ZrHfSi2O8 (space group I-4m2), ε_biax = +3% in the (001) plane by SevenNet-l3i5 (machine-learned potential) → elastic strain energy 19.73 meV atom⁻¹, average in-plane stress (σxx + σyy)/2 (tensile > 0) 8.812 GPa
HfZr2V2N5 (space group R-3m), +1.5% biaxial strain in the (11-20) plane by PET-MAD-S 1.6 (machine-learned potential) → elastic strain energy 6.625 meV atom⁻¹, average in-plane stress (σxx + σyy)/2 (tensile > 0) 6.466 GPa
Ru8Nb4TaTi3 (space group P4mm), ε_biax = -0.5% in the (100) plane by PET-OMat-S (machine-learned potential) → elastic strain energy 0.871 meV atom⁻¹, average in-plane stress (σxx + σyy)/2 (tensile > 0) -1.750 GPa
NbTaLi2O6 (space group R3), ε_biax = +0.75% in the (11-20) plane by PET-OMAD-S (machine-learned potential) → elastic strain energy 0.971 meV atom⁻¹, average in-plane stress (σxx + σyy)/2 (tensile > 0) 1.960 GPa
Pd3Ni3GeSi2 (space group Pm), +3% uniaxial strain along [100], other dimensions held by PET-OMat-S (machine-learned potential) → elastic strain energy 7.334 meV atom⁻¹, uniaxial stress σ (positive in tension) 5.907 GPa
BeZrSi (space group P63/mmc), ε_biax = +1.5% in the (10-10) plane by r2SCAN meta-GGA → elastic strain energy 6.169 meV atom⁻¹, average in-plane stress (σxx + σyy)/2 (tensile > 0) 4.525 GPa
ZB gallium monoarsenide, uniaxial strain ε = -4.5% along [111] by MS2 → elastic strain energy 20.44 meV atom⁻¹, uniaxial stress σ (positive in tension) -6.245 GPa
Zr3TiNb2N6 (space group Pm), +2% uniaxial strain along [100] by PET-OMAD-S (machine-learned potential) → elastic strain energy 3.614 meV atom⁻¹, uniaxial stress σ (positive in tension) 5.204 GPa
NiRuCl6, 2D slab, +1% in-plane biaxial strain by DFT-LDA → elastic strain energy 1.544 meV atom⁻¹, mean in-plane stress (σxx + σyy)/2 (negative in compression) 0.664 N/m
HfZrTi2O8 (space group Pm), +1.5% shear strain between [100] and [010] by PET-OMAD-S (machine-learned potential) → elastic strain energy 0.219 meV atom⁻¹, stress in shear 0.260 GPa
K3CsCl4 (space group Pm-3m), ε_biax = +1.6% in the (001) plane by DFT (PBE) → elastic strain energy 1.658 meV atom⁻¹, average in-plane stress (σxx + σyy)/2 (tensile > 0) 0.519 GPa
Ti2ZrPb3O9 (space group Pmm2), +1.6% equibiaxial strain in (001), other strain components zero by DFT (PBE) → elastic strain energy 5.383 meV atom⁻¹, average in-plane stress (σxx + σyy)/2 (tensile > 0) 3.709 GPa
BiNbLi2O6 (space group R3), ε_biax = +1.2% in the (0001) plane by MACE-MPA-0 (machine-learned potential) → elastic strain energy 1.736 meV atom⁻¹, average in-plane stress (σxx + σyy)/2 (tensile > 0) 1.820 GPa
Cd2Zn3S3Te2 (space group R3m), +1% biaxial strain in the (11-20) plane, other dimensions held by DFT (PBEsol) → elastic strain energy 1.583 meV atom⁻¹, average in-plane stress (σxx + σyy)/2 (tensile > 0) 1.241 GPa
Mn2FeNi (space group P4/mmm), -2.25% uniaxial strain along [110], other dimensions held by MEAM (force field) → elastic strain energy 5.161 meV atom⁻¹, uniaxial stress σ (positive in tension) -6.351 GPa
ZrGe2SiO8 (space group Cmmm), ε_biax = +0.8% in the (001) plane by DFT (PBEsol) → elastic strain energy 1.212 meV atom⁻¹, average in-plane stress (σxx + σyy)/2 (tensile > 0) 2.855 GPa
Cu3Ba2O4Cl2 (space group I4/mmm), sheared by +2.25% between the [001] and [100] axes by PET-OMAD-S (machine-learned potential) → elastic strain energy 0.406 meV atom⁻¹, stress in shear 0.316 GPa
Sn2Hf4SiGeO16 (space group P-4m2), uniaxial strain ε = +0.8% along [110] by SevenNet-l3i5 (machine-learned potential) → elastic strain energy 0.295 meV atom⁻¹, uniaxial stress σ (positive in tension) 0.959 GPa
antimony(III) bromide (space group C2/m), uniaxial strain ε = -2.4% along [100] by PBEsol+D3(BJ) → elastic strain energy 1.248 meV atom⁻¹, uniaxial stress σ (positive in tension) -0.530 GPa
MoW2O9 (space group Cmmm), sheared by +3.38% between the [010] and [100] axes by PET-OMAD-S (machine-learned potential) → elastic strain energy 7.339 meV atom⁻¹, stress in shear 4.609 GPa
NiHfGeSi (space group Pm), ε_biax = +1.2% in the (001) plane by DFT (PBEsol) (remark: doubtful) → elastic strain energy 2.402 meV atom⁻¹
CaB2SnO6 (space group R-3), ε_biax = -1% in the (10-10) plane by CHGNet 0.3.0 (machine-learned potential) → elastic strain energy 1.105 meV atom⁻¹, average in-plane stress (σxx + σyy)/2 (tensile > 0) -1.562 GPa
W3S4Se2, sheet, +3% uniaxial strain along a shortest lattice vector by GFN1-xTB (tight binding) → elastic strain energy 8.577 meV atom⁻¹, uniaxial membrane stress (negative in compression) 2.913 N/m
platinum (space group Fm-3m), ε_biax = -0.8% in the (001) plane by PET-OMAD-S (machine-learned potential) → elastic strain energy 0.793 meV atom⁻¹, average in-plane stress (σxx + σyy)/2 (tensile > 0) -1.154 GPa